Hf5CuSb3 (P6_3/mcm, #193), neutral antisite hafnium on the copper sublattice (Hf(Cu)), 36-atom supercell | r2SCAN+D3(BJ)-ATM | density of states N(E) averaged over approximately EF ± 0.4 eV: 0.577 states/eV per atom
Y2Rh5P2 (P4/mmm, #123), neutral yttrium vacancy (V(Y)) (16-fold site), 36-atom supercell | DFT-PBEsol | density of states N(E) averaged over approximately EF ± 0.4 eV: 0.538 states/eV per atom
Ba2Pt3Ga (Pmm2, #25), neutral barium vacancy (V(Ba)) (next to 4 Ga and 8 Pt), 24-atom supercell | DFT-PBEsol | density of states N(E) averaged over approximately EF ± 0.4 eV: 0.511 states/eV per atom
Nb2Au12ZnNi (I4/mmm, #139) | DFT (LDA) | density of states N(E) averaged over approximately EF ± 0.4 eV: 0.981 states/eV per atom
Ba5Sr2Ca5 (C2/m) | r2SCAN+SOC | density of states N(E) averaged over approximately EF ± 0.4 eV: 1.398 states/eV per atom
MgCu9In2 (C2/m), neutral Cu vacancy (site 1 of 3), 36-atom cell | vdW-DF2 | density of states N(E) averaged over approximately EF ± 0.4 eV: 0.354 states/eV per atom
monoclinic tantalum(IV) telluride (C2/m, #12), substitutional lanthanum impurity at the tantalum site (La(Ta)) (site 1 of 2), site fraction 1/9 | DFT (LDA) | density of states N(E) averaged over approximately EF ± 0.4 eV: 0.537 states/eV per atom
Ti4As3 (I-43d, #220), neutral arsenic interstitial (As(i)), 28-atom supercell | rSCAN | density of states N(E) averaged over approximately EF ± 0.4 eV: 0.707 states/eV per atom
Pt2Ge (P31m, #157) | DFT-PBEsol | density of states N(E) averaged over approximately EF ± 0.4 eV: 0.248 states/eV per atom
Sr5InGe2 (Fmmm, #69), neutral antisite germanium on the indium sublattice (Ge(In)), 32-atom supercell | r2SCAN+D3(BJ)-ATM | density of states N(E) averaged over approximately EF ± 0.4 eV: 0.669 states/eV per atom
Ba2Au3Si (Pmm2, #25), neutral gold vacancy (V(Au)) (next to 2 Si), 24-atom supercell | r2SCAN+rVV10 | density of states N(E) averaged over approximately EF ± 0.4 eV: 0.548 states/eV per atom
Mg5PdAl (P4/mmm), neutral Al vacancy, 56-atom cell | DFT-r2SCAN | density of states N(E) averaged over approximately EF ± 0.4 eV: 0.344 states/eV per atom
Pd9CuSn2 (P4/mmm, #123) | r2SCAN+SOC | density of states N(E) averaged over approximately EF ± 0.4 eV: 0.736 states/eV per atom
Y6Ge2SbSe3 (P-1), neutral Sb-on-Se antisite (site 1 of 2), 36-atom cell | DFT-HSE06 | density of states N(E) averaged over approximately EF ± 0.4 eV: 0.141 states/eV per atom
Zr3CN2 (P-6m2, #187), neutral carbon vacancy (V(C)), 36-atom supercell | HSE12s | density of states N(E) averaged over approximately EF ± 0.4 eV: 0.238 states/eV per atom
La3Ir7Cu2 (C2/m, #12), neutral iridium vacancy (V(Ir)) (7-fold site), 36-atom supercell | r2SCAN+SOC | density of states N(E) averaged over approximately EF ± 0.4 eV: 0.649 states/eV per atom